First-principles data

Ga<sub>3</sub>Mn<sub>2</sub> [P4/m] by r²SCAN => energy of formation -0.17 eV/atom
Bi<sub>2</sub>O<sub>7</sub>Ti<sub>2</sub> [Fd-3m] by r²SCAN => energy of formation -2.38 eV/atom
Mn3Co4Al [Im-3m] by r²SCAN => energy of formation -0.23 eV/atom
Ti<sub>8</sub>W<sub>7</sub> [P4<sub>2</sub>/mnm] by r²SCAN => energy of formation 0.07 eV/atom
NbO<sub>6</sub>Ti<sub>2</sub> [P4<sub>2</sub>/mnm] by r²SCAN => energy of formation -3.14 eV/atom
Hf<sub>2</sub>NZn [P6<sub>3</sub>/mmc] by GGA-PBEsol => energy of formation -1.03 eV/atom
Fe<sub>3</sub>Pd<sub>4</sub> [C2/m] by r²SCAN => energy of formation -0.11 eV/atom
AlCuSe<sub>4</sub>Zn<sub>2</sub> [I-42m] by r2SCAN+rVV10 => energy of formation -0.78 eV/atom
Zr5Sn3C [P63/mcm] by r²SCAN => energy of formation -0.77 eV/atom
LiSe<sub>2</sub>Si [P-1] by r²SCAN => energy of formation -0.86 eV/atom
GeIrZr [Pnma] by r²SCAN => energy of formation -0.97 eV/atom
NiTbTi [P4/nmm] by revTPSS => energy of formation -0.27 eV/atom
Co<sub>8</sub>Si [I4/mmm] by r²SCAN => energy of formation -0.05 eV/atom
GaSc<sub>5</sub>Te<sub>4</sub> [R-3m] by r2SCAN+rVV10 => energy of formation -1.19 eV/atom
Te<sub>4</sub>Ti<sub>5</sub> [I4/m] by r²SCAN => energy of formation -0.79 eV/atom
Co<sub>2</sub>NbTm<sub>2</sub> [Immm] by r²SCAN => energy of formation -0.12 eV/atom
Al<sub>2</sub>As<sub>4</sub>Ca<sub>3</sub> [C2/c] by r²SCAN => energy of formation -1.15 eV/atom
Ca<sub>2</sub>IP [R-3m] by r2SCAN+rVV10 => energy of formation -1.65 eV/atom
Al<sub>3</sub>Mn [Pnma] by r²SCAN => energy of formation -0.14 eV/atom; vs measured: Al3Mn (phase not stated): formation enthalpy -15.3 kcal/mol (298 K)
In<sub>4</sub>MgSc<sub>3</sub> [I4/mmm] by r²SCAN => energy of formation -0.47 eV/atom
Al<sub>5</sub>HfNi<sub>2</sub> [I4/mmm] by r²SCAN => energy of formation -0.58 eV/atom